Simulation summary

Formula	System	Functional	Remark	Result
Ge-on-Hf substitutional defect near the amorphous HfO₂/amorphous SiO₂ heterointerface	distance to interface 2 = 0.1 Å, in a-HfO₂, O coordination number 7	TASK	one site in one model; a metastable level in HSE06; the glass itself may hold the carrier; includes a wider rearrangement of the stack; involves a charge at which the stack's own anions bond to each other; not converged with the cell's size; the same calculation in HSE06 missed its lab check	+2/+1 CTL referenced to the VBM of amorphous HfO₂ 0.77 eV
near-interfacial V_O defect containing 2 added H atoms, a-HfO₂ on a-Al₂O₃	0.1 angstroms inside the Al₂O₃ (amorphous) from interface 1	HSE06	one site in one model; the passivant doesn't stay bonded at the defect; includes a wider rearrangement of the stack; this method missed its lab check	+4/+2 CTL referenced to the VBM of amorphous HfO₂ 3.21 eV